RuPSe(010) surface (P2₁/c), d_slab = 5.9 Å | r²SCAN+D3(BJ)-ATM | IP 5.1 eV
InAl3Sb4 (Cm), (010) surface, 6.6 Å film | r²SCAN | IP 5.1 eV
Mg6SSe5 (C2/m), (010) surface, 11.5 Å film | SCAN | IP 5.3 eV
alpha-TeVO₄(001) surface (P2₁/c), d_slab = 6.0 Å | HSE12 | IP 7.1 eV
Rb₂NiS₂(100) surface (Immm), d_slab = 10.3 Å | r²SCAN | IP 2.1 eV
Ag₂CdSiSSe₃(010) surface (Cm), d_slab = 4.1 Å | PBEsol | IP 5.5 eV
SrCa₂N₂(112̄0) surface (P3̄m1), d_slab = 11.8 Å | PBEsol | IP 2.8 eV
Sc2InN3 (Cmcm), (001) surface, 4.5 Å film | TASK | IP 3.8 eV
La₂FeSnO₆(112̄0) surface (R3̄), d_slab = 5.8 Å | HSEsol (remark: not the ground state) | IP 4.8 eV
La₃AuS₆(110) surface (P1̄), d_slab = 3.6 Å | HSE06 | IP 5.8 eV
Rb2NaLaF6 (I4/m), (100) surface, 6.3 Å film | r²SCAN | IP 7.4 eV
Rh2O3(II)-type Ga₂O₃(010) surface, d_slab = 7.5 Å | r²SCAN | IP 6.8 eV
Ga₃AlAs₃Sb(112̄0) surface (R3m), d_slab = 6.1 Å | HSE06 | IP 5.4 eV
InGaSTe (P3̄m1), 2D sheet, thickness of 2 layers | r²SCAN+D3(BJ) | IP 4.9 eV
wolframite InNbO₄(010) surface, d_slab = 5.8 Å | r²SCAN | IP 7.5 eV
2H-CdI₂ (P3̄m1), 2D sheet, thickness of 2 layers | PBE0@PBE | IP 7.3 eV
SiSSe (P2₁/c), 2D sheet, thickness of 2 layers | mTASK | IP 6.6 eV
Tl2ReCl6 (Fm-3m), (111) surface, 5.6 Å film | PBEsol+SOC (remark: not the ground state) | IP 5.5 eV
K2NiF4-type Ca₂SiO₄(001) surface, d_slab = 5.8 Å | HISS | IP 5.4 eV
CdZn₄Se₃Te₂(010) surface (Imm2), d_slab = 6.3 Å | vdW-DF-C09 | IP 5.1 eV
Al₂NP(110) surface (Pmc2₁), d_slab = 12.0 Å | r²SCAN+D3(BJ)-ATM | IP 5.5 eV
NiCl₂ (P6₃mc), 2D sheet, thickness of 2 layers | r²SCAN+rVV10 | IP 7.3 eV
AlN(110) surface (P4₂/mnm), d_slab = 5.6 Å | r²SCAN | IP 6.1 eV; vs expt.: AlN (P63mc): ionisation energy = 9.5 eV (air-exposed epitaxial film, unchanged after sputter and anneal, synchrotron ARUPS)
HfSSe (C2/m), 2D sheet, thickness of 2 layers | LDA | IP 6.0 eV